DFT results

orthorhombic PdNiTa [#63] | r2SCAN meta-GGA | elastic stiffness constant C44 81.3 GPa | elastic stiffness constant C55 78.1 GPa | elastic stiffness constant C66 82.6 GPa
rhombohedral TlSeO₄ [#155] | r2SCAN meta-GGA | ab-plane hole mass 5.1 m_0 | m*_h,∥c 7.0 m_0
SrLaAuSi3 [Fmmm] | r2SCAN meta-GGA | bare plasma frequency ω_pl 2.94 eV | RMS Fermi velocity 4.28 ×10⁵ m/s | product of resistivity and mean free path 25.6 ×10⁻¹⁶ Ω m² | smallest intraband plasma frequency 2.44 eV | maximum Drude plasma frequency 3.18 eV | resistivity × MFP along the best axis 21.5 ×10⁻¹⁶ Ω m²
hexagonal Sn₂Rh₃Ca [#191] | r2SCAN meta-GGA | real part of the relative permittivity at 633 nm -9.9 | imaginary part of the dielectric function at 633 nm 14
monoclinic Pd₂BaSe₄ [#11] | r2SCAN+rVV10 | m_h* (∥ a) 0.83 m_0 | hole effective mass along the b axis 1.1 m_0 | effective mass of holes along c* 4.1 m_0
tetragonal SnZr₂GeTe₂ [#115] | r2SCAN meta-GGA | bare plasma frequency ω_pl 1.86 eV | RMS Fermi velocity 4.68 ×10⁵ m/s | product of resistivity and mean free path 72.5 ×10⁻¹⁶ Ω m² | smallest intraband plasma frequency 0.85 eV | maximum Drude plasma frequency 2.20 eV | resistivity × MFP along the best axis 53.7 ×10⁻¹⁶ Ω m²
tetragonal InSc₈S₄ [#87] | r2SCAN meta-GGA | elastic stiffness constant C11 124 GPa | elastic stiffness constant C12 60.6 GPa | elastic stiffness constant C13 51.5 GPa | elastic stiffness constant C33 156 GPa | elastic stiffness constant C44 54.9 GPa | elastic stiffness constant C66 39.9 GPa
orthorhombic C₅H₉N₂O₈Tb [#20] | r2SCAN+rVV10 shifted to the HSE06 gap | refractive index n_a at 589 nm 1.61 | n_b(589 nm) 1.63 | refractive index for 589 nm light polarised parallel to the c-axis 1.57